Task: estimate the r2SCAN+rVV10 result for the reaction Al-O + NH3 → Al-NH2 + H-O of one molecule with one Al-O bond in amorphous phase of LaAlO3 (at one 1.78 Å bond picked for a low transition state and for a low product, with the attacked Al bonded to 4 O, and the leaving O to 3 Al and 1 La at angles of 91°, 92° and 175° to the bond, with the molecule beside it, before it reacts) (remark: a learned potential made the glass).
Answer: Al–O distance for the scissile bond (attacked to departing atom) 1.88 Å, Al–N distance (attacked atom to the molecule's N) 2.02 Å, separation between the incoming molecule's N and the transferred H 1.03 Å and distance between the leaving O and the transferred H 2.17 Å